{"compound": "TaOI2Br", "space_group": "C2/m, monoclinic", "method": "HSE06+D3", "calculated VBM–CBM gap [eV]": 1.98}
{"compound": "Cu2Ga2SeS3", "space_group": "C2", "method": "r2SCAN", "formation energy per atom [eV per atom]": -0.67}
{"compound": "Ti2Cu3Na6GeO12", "space_group": "Pc, monoclinic", "method": "derived from displacements and Berry phases for the dielectric response (r2SCAN+U)", "lowest polar phonon frequency [1/cm]": 101}
{"compound": "Hg3Zn3Se2S4", "space_group": "P-4m2", "method": "r2SCAN+rVV10", "V/N [Å3/atom]": 23.3}
{"compound": "AgSi2As3", "space_group": "Cc, monoclinic", "method": "r2SCAN", "calculated E_g^dir [eV]": 0.25}
{"compound": "FeN", "space_group": "Fm-3m", "method": "r2SCAN", "D_calc [g/cm^3]": 6.16, "E_hull (compound itself excluded from the hull) [meV/atom]": 226, "atomization energy per atom [eV per atom]": 4.65}
{"compound": "ordered Cs0.5Li0.5BeI1.5Br0.5Cl", "space_group": "P1, triclinic", "method": "a fit to the RPA's screening (on r2SCAN's bands)", "inverse screening radius [Å⁻¹]": 1.19}
{"compound": "Rb2CdGe (rubidium cadmium germanide)", "space_group": "Cmcm, orthorhombic", "system": "(110) facet", "method": "r2SCAN", "surface energy γ [J/m²]": 0.28}
{"compound": "Ac-Cd-In compound Ac4Cd3In5", "space_group": "P3m1, trigonal", "system": "spin-orbit: if heavy", "method": "the Boltzmann equation for a metal (on r2SCAN's electron-phonon coupling, with PBEsol's spin-orbit correction)", "resistivity due to phonon scattering at 300 K, calculated with the r2SCAN functional and any correction for spin-orbit interaction [μΩ·cm]": 72.74, "minimum over directions of the phonon-limited resistivity ρ at 300 K (r2SCAN, with SOC correction if any) [μΩ·cm]": 56.74, "r2SCAN electrical resistivity anisotropy ratio (max/min, including any SOC correction)": 2.94, "r2SCAN electron mean free path at 300 K, including any spin-orbit correction [nm]": 5.6, "Drude relaxation time at 300 K (r2SCAN, with any spin-orbit correction) [fs]": 9.6, "300 K resistivity of 8-nm-wide square nanowires from r2SCAN, corrected for spin-orbit interaction where applicable [μΩ·cm]": 80.3}
{"compound": "Be3V2O8", "space_group": "R3", "system": "temperature: 300", "method": "Boltzmann equation in the hybrid HSE06", "mean phonon thermal conductivity at 300 K from Boltzmann transport with the HSE06 hybrid functional [W/m·K]": 11.09, "κ_L along the lowest-κ_L direction (HSE06, 300 K) [W/m·K]": 10.2, "κ_ph anisotropy ratio (max/min, 300 K, HSE06-BTE)": 1.25, "mean frequency-normalised phonon linewidth at 300 K from HSE06 Boltzmann transport [%]": 0.76, "relative weight of the Wigner coherence term in κ_lat at 300 K (BTE with the HSE06 hybrid functional) [%]": 3.51}
{"compound": "Tb2BeGe2 (terbium beryllium germanide)", "space_group": "P4/mbm, tetragonal", "method": "r2SCAN", "D_calc [g/cm^3]": 7.74, "E_hull (compound itself excluded from the hull) [meV/atom]": 218, "DOS at E_F [per eV per atom]": 0.30}
{"compound": "γ-lanthanum metaborate", "system": "temperature: 300", "method": "Boltzmann equation in r2SCAN", "directionally averaged lattice contribution to the thermal conductivity at 300 K (DFT, r2SCAN) [W/m·K]": 7.5, "lattice thermal conductivity along the least conductive direction at 300 K (BTE, r2SCAN) [W/m·K]": 5.81, "lattice thermal conductivity anisotropy ratio κ_max/κ_min at 300 K (BTE, r2SCAN)": 1.63, "mean phonon Γ/ω at 300 K (r2SCAN BTE) [%]": 0.87, "off-diagonal fraction κ_OD/κ_L at 300 K (BTE, r2SCAN) [%]": 6.36}
{"compound": "AgAlSe2", "space_group": "P21/c", "system": "temperature: 300", "method": "Boltzmann equation in PET-MAD, on a structure that the potential relaxed and DFT didn't", "isotropic average of the lattice thermal conductivity κ_l at 300 K from MLP-based BTE calculations [W/m·K]": 0.41, "lattice thermal conductivity along the most conductive direction at 300 K from the Boltzmann transport equation with a machine-learned potential [W/m·K]": 0.47, "lowest directional lattice thermal conductivity at 300 K from the Boltzmann transport equation with a machine-learning interatomic potential [W/m·K]": 0.38, "lattice thermal conductivity anisotropy ratio κ_max/κ_min at 300 K (BTE, machine-learned potential)": 1.24, "Tr(κ_L)/3 of the isotope-pure crystal at 300 K from the phonon Boltzmann equation with an ML interatomic potential [W/m·K]": 0.41, "mean relative phonon linewidth at 300 K (BTE, machine-learning potential) [%]": 5.76}
{"compound": "Ti-Fe-Ru compound Ti2FeRu", "space_group": "Fm-3m, cubic", "method": "revTPSS", "V/N [Å3/atom]": 13.4}
{"compound": "Nb2Mo2O11 (niobium molybdenum oxide)", "space_group": "P-1, triclinic", "method": "r2SCAN+U", "total magnetic moment per atom [Bohr magnetons per atom]": 0.00}
{"compound": "KTlMoO4 (potassium thallium molybdenum oxide)", "space_group": "C2/m, monoclinic", "system": "(20-1) facet", "method": "r2SCAN+rVV10", "surface energy γ [J/m²]": 0.21}
{"compound": "double perovskite barium magnesium tungstate", "space_group": "Fm-3m, cubic", "system": "temperature: 300", "method": "r2SCAN", "lattice contribution to the thermal conductivity at 300 K, maximized over direction (Boltzmann equation, r2SCAN functional) [W/m·K]": 7.36, "isotopically pure average lattice thermal conductivity at 300 K (r2SCAN, BTE) [W/m·K]": 7.45, "four-phonon contribution to the total scattering rate of heat-carrying phonons at 300 K (BTE, r2SCAN) [%]": 6.0, "phonon mean-free-path at a normalised accumulated thermal conductivity of 0.5 at 300 K (Peierls–Boltzmann equation, r²SCAN) [nm]": 35.6, "κ_lat along the a axis at 300 K from the phonon Boltzmann equation in r2SCAN [W/m·K]": 7.36, "phonon thermal conductivity along b at 300 K from r²SCAN Boltzmann transport calculations [W/m·K]": 7.36}
{"compound": "ordered GaGe0.75Si0.25Se", "space_group": "R-3m, rhombohedral", "method": "r2SCAN+D4", "V/N [Å3/atom]": 23.9}
{"compound": "Hf3Ti7O20", "space_group": "P2/c", "system": "(510) surface", "method": "r2SCAN", "surface energy γ [J/m²]": 1.30}
{"compound": "Ag3LiSi2O6", "space_group": "Pc, monoclinic", "method": "r2SCAN+rVV10", "D_calc [g/cm^3]": 5.37, "E_hull (compound itself excluded from the hull) [meV/atom]": 48, "atomization energy per atom [eV per atom]": 5.01}
{"compound": "BeCu2SiS4", "space_group": "I-4, tetragonal", "method": "r2SCAN", "K_0 [GPa]": 94}
{"compound": "YMg5Al9C10 (yttrium magnesium aluminum carbide)", "space_group": "Cm, monoclinic", "method": "r2SCANh, of the electrons alone, at long wavelengths", "Δn": 0.238, "optical index n": 2.754}
{"compound": "Cd-Bi compound CdBi2", "space_group": "P2_1/c, monoclinic", "method": "r2SCAN+rVV10", "remark": "with spin-orbit coupling", "E_hull (compound itself excluded from the hull) [meV/atom]": 93}
{"compound": "Li2Zr2N3", "space_group": "R-3m", "method": "r2SCAN+rVV10", "shear modulus G [GPa]": 137, "Young's modulus (Y) [GPa]": 325}